Simulation summary

formula & symmetry & case & theory & remark & result \\
\hline
amorphous In-Ga-Zn oxide (In:Ga:Zn = 2:1:3) & - & O atom (bonded to 1 In, 1 Ga and 1 Zn; 3.85 Å from the defect) at interstitial H (charge +1; as a hydroxyl; nearest metals Ga at 2.2 Å, Zn at 2.4 Å, Zn at 2.6 Å, Ga at 2.9 Å and In at 2.9 Å) & r2SCAN & not checked against measurements; a learned potential made the glass; without the cell's charged background, about 0.2 eV higher per unit of positive charge; with the core hole its sign may differ & initial-state O 1s binding-energy shift (relative to its element's mean in the defect-free film) 0.16 eV; initial-state O 1s binding-energy shift (relative to the same atom without the defect) 0.18 eV \\
amorphous In-Zn oxide (In:Zn = 1:1) & - & Zn atom (neighbours O at 1.96, 1.99, 1.99 and 2.08 Å; nearest metal Zn at 2.94 Å; 2.26 Å from the defect) at an O vacancy (charge +2; the missing O was bonded to 2 In and 2 Zn; nearest metals In at 2.2 Å, Zn at 2.3 Å, Zn at 2.5 Å, In at 2.7 Å and Zn at 2.9 Å) & r2SCAN & not checked against measurements; a learned potential made the glass; includes a lasting rearrangement of the glass; without the cell's charged background, about 0.2 eV higher per unit of positive charge; with the core hole its sign may differ & initial-state Zn 1s binding-energy shift (relative to its element's mean in the defect-free film) 0.41 eV; initial-state Zn 1s binding-energy shift (relative to the same atom without the defect) 0.32 eV \\
a free-standing (110) film of 6 cation layers cut from rutile (P42/mnm) TiO2 & - & 2×1 cell, bare, doped with 2 Nd for Ti and 1 O vacancy per 38 Å² cell, dopants in the middle layers & r2SCAN+rVV10 & not checked against measurements & mean effective coordination number of Nd 7.05; mean bond length of Nd 2.417 Å; mean Bader charge of Nd 2.20 e; shortest distance from Nd to Nd 3.75 Å; shortest distance from Nd to O vacancy 3.24 Å; mean change in the bond vectors far from the dopants 0.04 Å \\
F diffusion along the Σ17 (530)[001] symmetric tilt grain boundary in bcc Mo & - & - & PBEsol & the same calculation in r2SCAN missed its lab check & energy of the substitutional F above the most stable state of F there 0.02 eV; energy of the interstitial F above the most stable state of F there 0.00 eV \\
reactant-side complex (gas-phase protolysis, Ru(NH2)Cl3 + NH3 → Ru(NH2)2Cl2 + HCl) & - & multiplicity = 1 & PBE0-D3(BJ)//ωB97X-D3(BJ) & not checked against measurements & enthalpy at 298 K relative to the separated reactants -132.5 kJ/mol \\
polar orthorhombic (Pca21) HfO2 with La on 6.25% of the cation sites and compensating vacancies on 1.56% of the O sites & - & (001) epitaxial film, biaxial strain of 0%, alloy modelled by one Hf30La2O63 SQS, spatially uniform switching where the spacer layers turn polar and the polar layers turn into spacers & r2SCAN+rVV10 & - & mean travel of the anions relative to the cations 0.523 Å; effective charge of an anion over its travel -1.94 e \\
gaseous MnCp(CO)2(NH3)⁻ & - & doublet, in loosely held pieces, anion of: amminedicarbonyl(cyclopentadienyl)manganese & ωB97X-D3(BJ) & - & zero-point energy 3.708 eV \\
a regular Si-N bond near the interface of Si3N4 on the polar faces of Al0.25Ga0.75N & - & 1.1 Å into the amorphous Si3N4 from interface 2, the N face, (000-1), of Al0.25Ga0.75N against Si3N4, total charge 0, reaction: Si-N + HF → Si-F + H-N & HISS & one path at one site in one model; the bonds that change differ from those named; may include a change elsewhere in the stack; not checked against measurements & energy of the initial state relative to the neutral site alone and HF in the gas -0.33 eV; energy of the transition state relative to the neutral site alone and HF in the gas 2.74 eV; energy of the final state relative to the neutral site alone and HF in the gas -1.12 eV \\
a free-standing (001) film of 6 cation layers cut from monoclinic (P21/c) Hf0.5Zr0.5O2 & - & Hf and Zr in alternate planes, with 2 HF taken up on each face per 27 Å² cell & r2SCAN+rVV10 & not checked against measurements; sensitive to the arrangement of H & mean bond length of OH bound to 2 cations (at the face with the lower vacuum level) 2.13 Å; mean Bader charge of OH bound to 2 cations (at the face with the lower vacuum level) -0.65 e \\
Mo3Si & Pm-3n & free-standing 0.18 nm thick (100) film, 1 atomic layer, both faces Mo/Si-terminated, 300 K, current along the less conductive in-plane <100> axis & PBEsol + non-self-consistent spin-orbit coupling on rescaled r2SCAN geometries & not checked against measurements; partly reconstructed from the ideal cut; functionals differ widely on its moments; very sensitive to the Fermi level & ballistic conductance per width 0.878 G₀/nm; ballistic conductance per cross-sectional area 0.373 ×10¹⁵ S/m²; ratio to the bulk's ballistic conductance per area 0.464; ratio to the bulk's conductivity (at the same constant relaxation time) 0.211 \\
non-crystalline Ga-Zn oxide of metal composition Ga:Zn = 5:1 & - & O atom (neighbours Ga at 1.83 Å (which has 4 O), Ga at 1.92 Å (4 O), Ga at 1.96 Å (5 O), Zn at 2.39 Å (5 O); 3.71 Å from the defect) at an O vacancy (charge +2; the missing O was bonded to 3 Ga; nearest metals Ga at 1.9 Å, Ga at 2.6 Å, Ga at 2.8 Å, Ga at 3.0 Å and Ga at 3.0 Å) & HSE06 on r2SCAN geometries & such values missed their lab check; a learned potential made the glass; includes a lasting rearrangement of the glass; the sign means little, as η is near 1 & quadrupole coupling C_Q of ¹⁷O -3.41 MHz; field-gradient asymmetry η 1 \\
unfunctionalized NiAl(110) & - & ordered monolayer of the thiol C8H18S (R-SH → RS* + ½ H2, R = octyl) & r2SCAN+rVV10 on rev-vdW-DF2 geometries & this kind of calculation missed its lab check & packing density with the lowest energy per molecule (out of 3.46 and 4.33) 3.46 molecules/nm² \\
O* on chd-precovered Ru(10-15) (1.2 chd nm⁻²) & - & 1.69 nm² cell, chd: 1,3-cyclohexadiene & rev-vdW-DF2 & this method missed its lab check on clean surfaces; the clean surface's cell may differ in width & change in adsorption energy from the clean surface (positive if weaker) -0.06 eV \\
single palladium adatom on bare TiN(111) ending in Ti & - & - & RPBE & the same calculation in r2SCAN+rVV10 missed its lab check on barriers; the program warned about an electronic state; the slab's magnetism may be an artefact & hopping diffusion barrier in the easiest direction 0.115 eV \\
boron nitride (BN) & F-43m & magnesium at the boron position next to magnesium at the boron position, charge -1, spin 1/2, about C2v symmetry, nucleus: B with 4 N at 1.46 to 1.60 Å, 1.46 Å from the atom with the most spin, mean of 2 alike & r2SCAN on HSE06 geometries & - & net spin on the atom (in its Voronoi cell) -0.008 electrons \\
SiO2 on biaxially strained Si0.5Ge0.5(001) (in-plane lattice constant of Si) & - & Si dangling bond (backed by two Si and one Ge, a centre of the Pb family) with added F near the interface, d_int = 0.9 Å (in Si0.5Ge0.5, from interface #1) & HSE06 & one site in one model; the site was built around H, so may be tight; a lower structure may be missing; the passivant doesn't stay bonded at the defect; the defect moves or rebonds away from this site; its rebonding leaves an atom further out short of a bond; not checked against measurements & binding energy (positive if bound) relative to a free F atom (charge -1 before and after) 3.62 eV \\
a-Si4O5N2 & - & reaction Si-O + HCl → Si-Cl + H-O of one molecule with one Si-O bond, attack at the Si of one SiO3N1 unit, 1.62 Å bond taken as typical, leaving O shared by 2 Si with a bridging angle of 124° & r2SCAN+rVV10 & a learned potential made the glass & zero-point correction to the energy of the molecule beside the bond before it reacts (relative to the free gas and the empty glass) 0.06 eV \\
MoC & P-6m2 & Cr on Mo's site, rich limits set by the pure elements or spontaneous vacancies, ignoring other compounds & optB86b-vdW on r2SCAN geometries & not checked against measurements & solution energy (Mo-rich, Cr from bulk Cr) 0.66 eV; solution energy (C-rich, Cr from bulk Cr) 0.21 eV \\
α-AlF3 (11-20) surface & - & reaction Al* + F* + Zn(C2H5)2(g) → Al(C2H5)* + ZnF(C2H5)(g) at a top Al atom (originally bonded to 5 F), 1.39 nm^2 surface supercell & HSE06-D3(BJ)//r2SCAN+rVV10 & not checked against measurements & reaction energy of the ligand's uptake 0.52 eV \\
the aqueous oxidation of the Si-Si bond of SiF3-SiF3 (a cluster model of silicon) by peracetic acid & - & 3 further explicit waters, etchant at 1 mol/L, multistep oxidation & LC-ωPBE-D3(BJ)/SMD//B3LYP-D4 & this method missed its lab check & Gibbs energy of the fourth intermediate relative to the separated reactants (with the bond whole, 25 °C) -11.7 kJ/mol; Gibbs energy of the fifth transition state relative to the separated reactants (2 Si-O bonds form, Si-Si breaks and O-O breaks, 25 °C) 18.9 kJ/mol; Gibbs energy of the product complex relative to the separated reactants (25 °C) -590.4 kJ/mol \\
wurtzite gallium nitride & P63mc & cadmium at the gallium position next to cadmium at the gallium position, total spin moment of 3 μB in the +1 charge state and 2 μB in the 0 charge state & r2SCAN & the spin is unsure; one charge would lose its carrier to a band & mass-weighted displacement ΔQ between the charge states (+1/0) 0.57 amu^½ Å; largest displacement of an atom between the charge states (+1/0) 0.03 Å \\
the gas-phase protolysis Cu(P(CH3)3)(acac) + HCl → Cu(P(CH3)3)Cl + Hacac & - & Hacac: acetylacetone (enol), acac: acetylacetonate & ωB97M-V//ωB97X-D3(BJ) & - & Eckart tunneling factor at the highest transition state (100 °C) 1; Eckart tunneling factor at the highest transition state (200 °C) 1; Eckart tunneling factor at the highest transition state (300 °C) 1; Eckart tunneling factor at the highest transition state (400 °C) 1 \\
diffusion of the interstitial C along the coincidence interface of RuAl(110) with Ti-terminated TiN(111) & - & 13:21 lattice match, 11.3° rotation, strains of 1.7% and -1.2% in TiN & PBEsol & the same calculation in r2SCAN missed its lab check; an idealized interface & migration barrier (along [001]) 2.40 eV; migration barrier (along [1-10]) 2.40 eV; migration barrier in the easiest direction minus the bulk's 0.68 eV; migration barrier in the easiest direction minus the bulk's, plus the segregation energy -1.05 eV \\
amorphous In-Ga-Zn oxide (In:Ga:Zn = 1:2:1) & - & Ga atom (bonded to 5 O at 1.83 to 2.22 Å), defect-free, quenched sample 8 & r2SCAN with semicore states & such values missed their lab check; a learned potential made the glass & quadrupole coupling C_Q of ⁷¹Ga -21.9 MHz \\